DFT results

Calculations on chemisorbed oxygen on Ir(111) with +1% lattice strain with BEEF-vdW (VASP, free layers: 2, k points: 12, layers: 4) yield an O adsorption energy at 1/4 ML coverage of -1.54 eV and a Φ(1/4 ML) − Φ(clean) of 0.22 eV.
With r²SCAN, we obtain for P_Ge at the a-Ni$_{0.50}$Ge$_{0.50}$/Ge contact (plane 2, site 1, 4 Ge neighbours, sample 3) a dopant-induced volume change ΔV of -1.66 Å^3, an energy change remaining after removal of the dopant of 0.00013 eV and an absolute residual volume change after dopant removal of 0.25 Å^3.